DFT results

tetragonal Al14Sr12O32Te (I-4, tetragonal), (100) surface by r2SCAN -> surface formation energy 1.1 J/m²
orthorhombic CuBa10B5N12 (Imma, orthorhombic) by HSE06 with spin-orbit coupling -> Eg(HSE06) − Eg(HSE06+SOC) 0.01 eV